Simulation summary

As2 Co1 Li2 Mn1 (0 0 1) (space group P4̄m2, #115), film thickness 6.2 Å | PBE (remark: doubtful) | net magnetization 0.26 μ_B/atom
O3-NaRhO₂ (space group R3̄m, #166), neutral missing sodium atom, -3% biaxial (0001) strain, 28-atom supercell, elemental reference states | SevenNet-l3i5 (machine-learned potential) | formation energy E_f 1.46 eV
B2 N1 P1 (space group R3m, #160) | PBEsol (remark: without LO-TO splitting) | maximum zone-center phonon frequency (no LO-TO splitting) 987 cm^-1
α-cristobalite silicon(IV) oxide (1 0 0) (space group P4₃2₁2, #96), film thickness 7.6 Å | HSE06@PBE | E_vac − E_CBM 2.02 eV; vs measured: SiO2 (amorphous): electron affinity 0.9 eV (298 K)
half-Heusler YAuSn (space group F-43m), (110) surface, 4.7 Å film | HSE06 | ionization potential (IP) 3.92 eV
epsilon-FeSi (space group P213), (001) surface, 8.8 Å film | PBEsol (remark: doubtful) | surface energy γ 2.73 J/m2
gamma-gallium monoselenide (space group R3m, #160), bismuth replacing selenium (site 2 of 2), 1/14 substitution | PET-OMAD-S+D3(BJ) (machine-learned potential) | substitutional energy 1.87 eV
TiSiC2 (space group P3m1), P substituting for C (site 6 of 6), 1 in 24 | HSE06+D3(BJ) (remark: doubtful) | total spin moment per cell 0.500 μ_B | largest single-site spin moment (m_max) 0.088 μ_B